Calculated properties

1. 180° domain wall on (010) in polar orthorhombic (Pca21) Hf0.5Zr0.5O2, with the tetragonal pattern kept and the polar layers shifted by half a cell, cations ordered in planes that alternate along c, at +2% biaxial strain across the polar axis: r²SCAN+rVV10 l_av(Hf), domain interior 2.164 Å, l_av(Zr), domain interior 2.180 Å, mean Hf bond length at the domain wall 2.206 Å, mean Zr bond length at the domain wall 2.216 Å, mean bond length of Hf at the moving wall's transition state 2.145 Å, mean bond length of Zr at the moving wall's transition state 2.163 Å
2. 180° domain wall on (100) in polar orthorhombic (Pca21) HfO2, tetragonal arrangement kept, polar layers translated by half a lattice period, biaxial strain -1% across the polar direction: r²SCAN+rVV10 l_av(Hf), domain interior 2.134 Å, mean Hf bond length at the domain wall 2.142 Å, mean bond length of Hf at the moving wall's transition state 2.145 Å